Calculated properties

We ran r²SCAN on Ca2 N4 Ta1 Zr1 (P2/m) and found that its λ_dip (reflectance) is 720 nm and its dip reflectance is 3 %.